Within PBE+D3(BJ), Zn_As in arsenolamprite (arsenic) (1 in 24) (remark: doubtful) is found to have a near-Fermi-level density of states (DOS, window half-width ≈ 0.4 eV) of 0.190 states/eV per atom. Within vdW-DF-C09, an ultrathin sheet of BiSbTe3 (space group #12) (2 layers) is found to have an ionisation energy of 4.91 eV. Within DFT-PBE, a (0001)-oriented surface of alpha-quartz germanium(IV) oxide (7.7 Å film) is found to have an ionisation energy of 8.21 eV. The (100) surface of In5Sb4Bi (space group Imm2) (4.7 Å film) was studied in DFT-PBEsol, where its mean NN distance equals 2.797 Å, its film thickness t from the outermost nuclear positions equals 3.251 Å and its smallest interatomic separation equals 2.784 Å. TiSnS4 (space group Imma) was studied in SevenNet-0 (machine-learned potential), where its cell volume per atom equals 22.3 Å^3/atom. Within DFT-PBEsol, V_Nb^{0} in layered lithium niobite (32-atom cell, from the pure elements) (remark: doubtful: it includes the strain energy of another functional's geometry) is found to have an E_form of 3.94 eV. Within DFT-PBE, a (11-20)-oriented surface of Si2CGe (space group #160) (3.4 Å film) is found to have an ionisation energy of 4.80 eV. Ga3As2N (space group #36) was studied in PET-MAD-S 1.6 (machine-learned potential), where its cell volume per atom equals 18.2 Å^3/atom. A film, in (001) orientation, of indium metal (about 13 Å thick, with Pd for the outermost In) was studied in DFT-PBE, where its mean NN distance equals 2.761 Å, its height difference Δz between the highest and lowest atoms equals 9.074 Å and its nearest-neighbour distance from a substitution site to the rest of the slab equals 2.673 Å. A (110)-oriented surface of niobium(III) nitride (space group #109) (6.2 Å film) was studied in PET-OMat-S (machine-learned potential), where its E_surf equals 2.56 J/m². NbWMo2S8 (space group #187) was studied in PBE+D3(BJ), where its cell volume per atom equals 17.6 Å^3/atom. Within DFT-PBEsol, a (11-20)-oriented surface of In3Al2P2As3 (space group #160) (4.1 Å film) is found to have an E_surf of 0.56 J/m². An ultrathin sheet of α-tin(II) oxide (2 layers) was studied in DFT (LDA), where its ionisation energy equals 4.70 eV. In experiments on SnO (P4/nmm), the ionisation energy is 4.65 eV (film, p-type, measured in air, photoelectron spectroscopy in air). Within DFT-PBE, a (010)-oriented surface of CoNiSi2 (space group #26) (17.5 Å film) is found to have an E_surf of 2.90 J/m². The (11-20) surface of Pb2SSe (space group R-3m) (10.6 Å film) was studied in DFT-PBEsol, where its mean NN distance equals 2.854 Å, its film thickness t from the outermost nuclear positions equals 8.463 Å and its smallest interatomic separation equals 2.789 Å. Within PBE0, a neutral Ge vacancy in β-Ge3N4 (space group P63/m) (28-atom cell) (remark: doubtful) is found to have a theoretical maximum gap around the Fermi energy of 2.200 eV. Within MACE-MPA-0 (machine-learned potential), NbP (space group I41md) is found to have a cell volume per atom of 15.5 Å^3/atom. The (100) surface of HfO2 (space group P42/nmc) (3.6 Å film) was studied in DFT-r2SCAN, where its EA equals 1.96 eV. As measured, HfO2 (phase not stated) has an electron affinity of 2.5 eV. Within DFT-HSE06, a neutral Zn-on-Cd antisite in Mg2CdZn3O6 (space group P3m1) (48-atom cell) is found to have a theoretical maximum gap around the Fermi energy of 3.130 eV and a theoretical E_gap (HOMO-LUMO) of 3.130 eV. Within DFT (LDA), TiMoC2 (space group #166) is found to have a near-Fermi-level density of states (DOS, window half-width ≈ 0.2 eV) of 0.342 states/eV per atom and an average band velocity magnitude at E_F of 5.153 10⁵ m/s. Within revPBE, a (110)-oriented surface of rock-salt calcium monotelluride (space group #225) (15.6 Å film) is found to have an ionisation energy of 4.16 eV. LaLuCO (space group R3m) was studied in DFT-PBEsol, where its enthalpy of formation equals -1.60 eV atom⁻¹. Within DFT-r2SCAN, He_i^{0} in InGa4N5 (space group #82) (30-atom cell, from the pure elements) is found to have an E_form of 2.20 eV. The (100) surface of LaNiBP (space group P4/nmm) (8.1 Å film) was studied in DFT-PBE (remark: doubtful: it includes the strain energy of another functional's geometry), where its E_surf equals 1.20 J/m². CuAu-ordered Ga2PAs (space group P-4m2) was studied in DFT-PBE, where its C44 equals 57.24 GPa, its isotropic Poisson ratio (VRH) equals 0.227, its polycrystalline longitudinal sound velocity equals 5.317 km/s, its transverse elastic wave velocity in the polycrystal equals 3.160 km/s and its Debye temperature from elastic constants equals 370.4 K. AuBiTe4 (space group #10) was studied in DFT-PBEsol (remark: without LO-TO splitting), where its highest Γ-point phonon frequency equals 162 cm⁻¹. Within DFT (LDA), a (0001)-oriented surface of C40 niobium disilicide (space group #180) (6.6 Å film) is found to have a workfunction of 4.31 eV. As measured, NbSi2 (P6222) has a work function of 4.19 eV (298 K). A (100)-oriented surface of Pd3Fe (space group #59) (6.7 Å film) was studied in DFT-PBE, where its net spin moment equals 1.05 μB per atom. Within PBE+D3(BJ), an ultrathin sheet of Ge2WCrTe6 (space group #146) (2 layers) (remark: doubtful) is found to have a net spin moment of 0.50 μB per atom. The (11-20) surface of CdZnS2 (space group R3m) (5.9 Å film) was studied in DFT-HSE06, where its ionisation energy equals 6.57 eV. Within DFT-PBEsol, V_O^{0} (site 2 of 2) in niobium(IV) oxide (space group #88) (24-atom cell, Nb-rich) is found to have an E_form of 2.02 eV. Within DFT-r2SCAN, a (010)-oriented surface of BeZn2S2Se (space group #44) (5.6 Å film) is found to have a theoretical smallest direct gap of 3.026 eV.